Simulation summary

Al₂O₃ (amorphous, bare surface), F atom (in F5W; bonded to W, and to Al of the surface; F-W 2.00 Å, F-surface Al 1.99 Å) of reacted WF6 (split into F5W (on Al and O) and F (on Al)), 0.90 nm⁻² coverage
functional: PBEsol ΔSCF on r2SCAN+rVV10 geometries
remark: not checked against measurements; one small patch, and a learned potential made the glass; other products may be lower; less sure, as electrons probably drifted into a level that the hole pulls down
chemical shift ΔEb of the fluorine 1s binding energy relative to fluorine bonded to tungsten in WF₆ vapour: -1.80 eV

hydroxylated wurtzite ZnO(101̄0) with 3.0 terminal OH, 3.0 bridging OH and 3.0 H₂O per nm², F atom (in F5W; bonded to W) of the adsorbed product of the step O-H* + WF6 → O-WF5* + HF, 0.75 nm⁻² coverage
functional: HSE06 ΔSCF on r2SCAN+rVV10 geometries
remark: not checked against measurements; the product may have lower forms; less sure, as electrons probably drifted into a level that the hole pulls down
chemical shift ΔEb of the fluorine 1s binding energy relative to fluorine bonded to tungsten in WF₆ vapour: -3.54 eV